Computed values

Within rev-vdW-DF2, AbA/CaC/AbA-stacked 3-layer WS2 (sites labeled bottom to top, uppercase for anions, external vertical field D/ε0, upward taken as positive, frozen geometry, potential in the vacuum above minus that below, external linear potential removed) (remark: not checked against measurements) is found to have a potential step at an applied field of -2 V/nm of -3118.3 mV, a potential step at an applied field of -1 V/nm of -1559.0 mV, a potential step at an applied field of -0.4 V/nm of -623.7 mV, a potential step at an applied field of 0 V/nm of 0.0 mV, a potential step at an applied field of 0.4 V/nm of 623.7 mV and a potential step at an applied field of 1 V/nm of 1559.0 mV.
Within r2SCAN+rVV10, a 3-layer stack of BN in Ab Bc Ab stacking (sites labeled bottom to top, uppercase for anions, external vertical field D/ε0, upward taken as positive, frozen geometry, potential in the vacuum above minus that below, external linear potential removed) (remark: not checked against measurements) is found to have a potential step at an applied field of -2 V/nm of -1234.8 mV, a potential step at an applied field of -1 V/nm of -617.4 mV, a potential step at an applied field of -0.4 V/nm of -247.0 mV, a potential step at an applied field of 0 V/nm of 0.0 mV, a potential step at an applied field of 0.4 V/nm of 247.0 mV and a potential step at an applied field of 1 V/nm of 617.5 mV.
Within r2SCAN+rVV10, a bilayer of α-In2Se3 (fourfold side up) on α-In2Se3 (fourfold side down) in AbBcA BaCcB stacking (sites lettered from the bottom, anions in capitals, in an applied vertical field D/ε0, positive upward, atoms held fixed, steps are vacuum above minus below, without the applied field's own drop) (remark: not checked against measurements) is found to have a potential step at an applied field of -2 V/nm of -3368.7 mV, a potential step at an applied field of -1 V/nm of -1675.3 mV, a potential step at an applied field of -0.4 V/nm of -659.6 mV, a potential step at an applied field of 0 V/nm of 17.4 mV, a potential step at an applied field of 0.4 V/nm of 694.4 mV and a potential step at an applied field of 1 V/nm of 1709.9 mV.
Within r2SCAN+rVV10, a stack of two WSSe monolayers with opposing dipoles (S-W-Se/Se-W-S) in the AbA BcB arrangement (sites labeled bottom to top, uppercase for anions, external vertical field D/ε0, upward taken as positive, frozen geometry, potential in the vacuum above minus that below, external linear potential removed) (remark: not checked against measurements) is found to have a potential step at an applied field of -2 V/nm of -2158.0 mV, a potential step at an applied field of -1 V/nm of -1096.6 mV, a potential step at an applied field of -0.4 V/nm of -460.1 mV, a potential step at an applied field of 0 V/nm of -35.5 mV, a potential step at an applied field of 0.4 V/nm of 389.1 mV and a potential step at an applied field of 1 V/nm of 1025.6 mV.
the MoSi2N4/MoSi2N4 bilayer at 0° twist in AbBcBbA BcCaCcB registry (sites labeled bottom to top, uppercase for anions, external vertical field D/ε0, upward taken as positive, frozen geometry, potential in the vacuum above minus that below, external linear potential removed) was studied in HSE06 on r2SCAN+rVV10 geometries (remark: not checked against measurements), where its potential step at an applied field of -2 V/nm equals -2917.0 mV, its potential step at an applied field of 0 V/nm equals 125.6 mV and its potential step at an applied field of 2 V/nm equals 3168.1 mV.
AbBcA BaCcB-stacked bilayer In2S3 (α-In2Se3 structure) with the tetrahedral sides facing outward (sites labeled bottom to top, uppercase for anions, external vertical field D/ε0, upward taken as positive, frozen geometry, potential in the vacuum above minus that below, external linear potential removed) was studied in HSE06 on r2SCAN+rVV10 geometries (remark: not checked against measurements), where its potential step at an applied field of -2 V/nm equals -3063.2 mV, its potential step at an applied field of 0 V/nm equals -9.8 mV and its potential step at an applied field of 2 V/nm equals 3044.2 mV.
an α-In2Se3-type monolayer of Ga2Se3 in its polar form (the polar form is taken with its fourfold metal below and sixfold above, in an applied vertical field D/ε0, positive upward, atoms held fixed, steps are vacuum above minus below, without the applied field's own drop) was studied in HSE06 on r2SCAN+rVV10 geometries (remark: not checked against measurements), where its potential step at an applied field of -2 V/nm equals -2934.1 mV, its potential step at an applied field of 0 V/nm equals -1329.4 mV and its potential step at an applied field of 2 V/nm equals 277.0 mV.